DFT results

When HfInAgS4 (space group Imma, orthorhombic) is calculated with DFT (r2SCAN), the hole mass (along a) is 0.41 m_e, the hole mass (along c) is 1.1 m_e and the hole mass (along b) is 2.0 m_e.

We ran r2SCAN+rVV10 on Y2MnCo (space group R3m) and found that its nearest neighbours (Mn–Co) is 2.25 Å, its nearest neighbours (Y–Co) is 2.89 Å and its nearest neighbours (Y–Mn) is 2.95 Å.